Calculated properties

Calculations on the copper oxide Cu<sub>5</sub>O<sub>8</sub> [F-43m] with MACE-MPA-0 (machine-learned potential) yield a longitudinal speed of sound in a polycrystal of 5.458 km/s, a transverse speed of sound in a polycrystal of 2.341 km/s and an elastic Debye temperature of 355.5 K.
With PET-OMat-S (machine-learned potential), we obtain for the potassium sodium phosphide KNa<sub>2</sub>P [Fm-3m] a longitudinal speed of sound in a polycrystal of 4.322 km/s, a transverse speed of sound in a polycrystal of 2.409 km/s and an elastic Debye temperature of 276.8 K.
With PBEsol, we obtain for the tantalum niobium manganese boride TaNbMnB<sub>4</sub> [Imm2] a longitudinal speed of sound in a polycrystal of 7.735 km/s, a transverse speed of sound in a polycrystal of 4.664 km/s and an elastic Debye temperature of 725.2 K.
With SG4, we obtain for HfS2 [Fd-3m] a longitudinal speed of sound in a polycrystal of 3.786 km/s, a transverse speed of sound in a polycrystal of 2.277 km/s and an elastic Debye temperature of 267.7 K.